First-principles data

BeO (Ima2), temperature: 300, grain: 20 | Boltzmann equation in PET-MAD, on a structure that the potential relaxed and DFT didn't | share of the lattice thermal conductivity that is tunnelling between modes at 300 K by the Boltzmann equation in a learned potential 1.93 % | share of the heat-carrying phonons' scattering that is by four-phonon collisions at 300 K by the Boltzmann equation in a learned potential 4.2 % | free path beyond which half of the heat is carried at 300 K by the Boltzmann equation in a learned potential 85.4 nm | lattice thermal conductivity along a at 300 K by the Boltzmann equation in a learned potential 28.22 W/(m K) | lattice thermal conductivity along b at 300 K by the Boltzmann equation in a learned potential 38.39 W/(m K) | lattice thermal conductivity along c at 300 K by the Boltzmann equation in a learned potential 57.04 W/(m K); vs measured: BeO (P63mc): thermal conductivity 260 W/(m K) (ceramic, 293 K); BeO (bromellite, P63mc): thermal conductivity 370 W/(m K) (in the basal plane)
Hf$_3$As$_4$ (hafnium arsenide) (#220), (100) facet | r2SCAN meta-GGA | surface energy 0.88 J/m2